amorphous InGaZnO4 (cooled at 3 K/ps), O atom (bonded to 1 In and 2 Ga; 2.84 Å from the defect) at an O vacancy (charge +2; the missing O was bonded to 2 In, 1 Ga and 1 Zn; nearest metals In at 2.0 Å, Zn at 2.1 Å, Ga at 2.3 Å, In at 2.8 Å and In at 2.8 Å) | r2SCAN meta-GGA (remark: such values missed their lab check; a learned potential made the glass; includes a lasting rearrangement of the glass) | C_Q(¹⁷O): 5.92 MHz | asymmetry parameter of the nuclear quadrupole interaction: 0.20